Calculated properties

Crystal, Symmetry, System, Theory, Remark, Result
rhombohedral Li2ScAlO4, R-3m, -, LDA+U, -, hole eff. mass (directional harmonic avg.) 1.054 m_e
HgCoC4N4Se4, I-4, -, GGA-PBEsol, doubtful: it relaxed to a cell whose proportions differ from the given one's by over 8%, magnetization M 0.21 μB/atom
AgCu8, R-3, -, PET-OMat-S (machine-learned potential), -, bulk modulus K 133 GPa
rhombohedral AgSn, R-3m, -, LDA, -, DOS near E_F (about ±0.2 eV) 0.317 states/eV per atom; average Fermi velocity 13.08 10⁵ m/s; energy per atom referenced to the CsCl-type structure -60.51 meV atom⁻¹
Ne, Fm-3m, at 4.5 GPa, r2SCAN+D3(BJ), doubtful: two programs disagree under rVV10, average volume per atom 12.4 Å³ per atom
tetragonal Ag2NiAu, P4/mmm, pressure: 6 GPa, MVS, "doubtful: the average over energy may be far from the value at the Fermi level itself, and can even change the other way", DOS near E_F (about ±0.2 eV) 0.556 states/eV per atom
Pt7Ni5, Pmm2, "+2% biaxial strain in the (010) plane, other dimensions held", PET-OMat-S (machine-learned potential), -, "E_strained − E_unstrained 15.51 meV atom⁻¹; average in-plane normal stress (+ tensile, − compressive) 8.586 GPa"
orthorhombic Cr2TaNbC4, Cmmm, -, HSE, -, magnetization M 0.65 μB/atom